Calculated properties

When TiGeO4 [Cmmm] is calculated with HSE (remark: doubtful: it includes the strain energy of another functional's geometry), the total energy with respect to the I-4m2 structure is -26.96 meV atom⁻¹.